DFT results

With r2SCAN-L, we obtain for ordered Cd0.2Zn0.8Se0.4Te0.6 in R3m (remark: doubtful: it includes the strain energy of another functional's geometry) an E_f of -0.59 eV atom⁻¹.

With rev-vdW-DF2, we obtain for Sc2Al3AgSe8 in Imm2 an E_f of -1.05 eV atom⁻¹.

With SG4, we obtain for Ba2BiI in R-3m an atomic volume of 44.8 Å³/atom.

With vdW-DF3-opt2, we obtain for 3R-TaSe2 in R3m a density of states within about 0.4 eV of the Fermi energy of 0.666 states/eV per atom.